Ga6AsP3Sb2 in P1 was studied in r²SCAN (remark: without LO-TO splitting), where its highest phonon wavenumber at q = 0 (without LO–TO splitting) equals 362 cm^-1.